First-principles data

1. low-density non-crystalline InGaZnO4 (mass density 5.53 g/cm³), O atom (bonded to 1 In, 2 Ga and 1 Zn at 1.89 to 2.21 Å), melt-quench model no. 1, without defects: r²SCAN with semicore states (remark: such values missed their lab check; a learned potential made the glass) quadrupole coupling C_Q of ¹⁷O 2.17 MHz